DFT results

[Boltzmann transport at a constant relaxation time (r²SCAN's bands fitted to HSE06's, with spin-orbit coupling)] GeTe2 (space group I-42d): conductivity mass with 10²¹ holes per cm³ at 600 K = 0.76 mₑ, Seebeck coefficient with 10²¹ holes per cm³ at 600 K from the bands alone = 73 μV/K, ratio of the best axis's peak power factor with electrons at 600 K to the worst axis's at that doping = 1.0, ratio of the best axis's peak power factor with holes at 600 K to the worst axis's at that doping = 1.3, complexity factor with 10²¹ electrons per cm³ at 600 K = 1.4, complexity factor with 10²¹ holes per cm³ at 600 K = 2.2
[Boltzmann transport at a constant relaxation time (r²SCAN's bands fitted to HSE06's, with spin-orbit coupling)] pyrite PtP2: conductivity mass with 10²¹ holes per cm³ at 600 K = 0.31 mₑ, Seebeck coefficient with 10²¹ holes per cm³ at 600 K from the bands alone = 79 μV/K, ratio of the best axis's peak power factor with electrons at 600 K to the worst axis's at that doping = 1.0, ratio of the best axis's peak power factor with holes at 600 K to the worst axis's at that doping = 1.0, complexity factor with 10²¹ electrons per cm³ at 600 K = 4.8, complexity factor with 10²¹ holes per cm³ at 600 K = 9.3